Hf2TiS6 [P-3m1, trigonal], +2% biaxial strain in the (0001) plane / r2SCAN+D3(BJ) (remark: without LO-TO splitting) / highest phonon wavenumber at q = 0 (without LO–TO splitting) 336 1/cm
In3GaAlAs5 [Cm, monoclinic] / PET-OMat-S+D3(BJ) (machine-learned potential) (remark: without LO-TO splitting) / highest phonon wavenumber at q = 0 (without LO–TO splitting) 343 1/cm
LiYCl4 [C2/m, monoclinic], +2% uniaxial strain along [010], other dimensions held / HSE06+D3 / calculated bandgap 5.26 eV
Hf3Mo [Immm, orthorhombic] / DFT-HSE06 (remark: without LO-TO splitting) / highest phonon wavenumber at q = 0 (without LO–TO splitting) 209 1/cm
Zr2SnS2Se4 [P3m1] / r2SCAN+D3(BJ)-ATM / average volume per atom 24.9 A^3/atom
HfV4 [C2/m, monoclinic] / DFT-r2SCAN (remark: doubtful: it relaxed to a cell whose proportions differ from the given one's by over 8%; without LO-TO splitting) / highest phonon wavenumber at q = 0 (without LO–TO splitting) 273 1/cm
YCuMnGe2 [I-4m2, tetragonal], -1.5% uniaxial strain along [110] / HISS / mean density of states in a window of roughly ±0.2 eV centred on EF 0.302 states/eV per atom / spin polarisation near the Fermi level -49.16 % / largest on-site spin moment 4.206 Bohr magnetons / E_strain 1.664 meV/atom / uniaxial stress (+ tensile, − compressive) -2.085 GPa
In2GaAl2Sb5 [R3m, rhombohedral] / DFT-r2SCAN (remark: without LO-TO splitting) / highest phonon wavenumber at q = 0 (without LO–TO splitting) 321 1/cm